Simulation summary

Task: estimate the PBEsol on HSE06 geometries result for an Au-on-Al substitution in 2H-aluminum nitride (charge -1, spin 1/2, about C3v symmetry, nucleus: N with 4 Al at 1.91 Å, 3.05 Å from the atom with the most spin).
Answer: isotropic ¹⁴N hfcc 9.94 MHz, nitrogen-14 anisotropic hyperfine parameter (A∥ − a)/2 2.14 MHz, e²Qq/h (¹⁴N) 0.24 MHz and local spin population from Voronoi analysis 0.046 electrons